DFT results

When H$_{\mathrm{i}}$ diffusion in Ti$_2$AlN in P6$_3$/mmc, #194 (tunnelling ignored, direction of most rapid transport, along the (001) planes) is calculated with PBEsol + harmonic transition-state theory on rescaled r²SCAN geometries and vibrations (remark: not checked against measurements), the common logarithm of the diffusion constant in m² s⁻¹ at 100 °C is -12.4, the common logarithm of the diffusion constant in m² s⁻¹ at 400 °C is -9.7, the common logarithm of the diffusion constant in m² s⁻¹ at 800 °C is -8.4, the diffusion activation energy Q (from the slope of the Arrhenius plot at 400 °C) is 0.44 eV and the common logarithm of the diffusion frequency factor D₀ in m²/s at 400 °C is -6.4.
We ran r²SCAN + harmonic transition-state theory on N$_{\mathrm{i}}$ diffusion in OsAl in Pm$\bar{3}$m, #221 (remark: not checked against measurements) and found that its common logarithm of the diffusion constant in m² s⁻¹ at 100 °C is -31.8, its common logarithm of the diffusion constant in m² s⁻¹ at 400 °C is -20.3, its common logarithm of the diffusion constant in m² s⁻¹ at 800 °C is -14.9, its diffusion activation energy Q (from the slope of the Arrhenius plot at 400 °C) is 1.92 eV and its common logarithm of the diffusion frequency factor D₀ in m²/s at 400 °C is -5.9.